Calculations on an YScAlN3(11-20) slab (No. 156) (7.9 Å thick film) with DFT (PBE) yield a calculated smallest direct gap of 0.957 eV.